Computed values

r²SCAN+D3(BJ) gives monoclinic PtNb$_2$S$_6$ (C2/m) an enthalpy of formation of -0.9 eV atom⁻¹.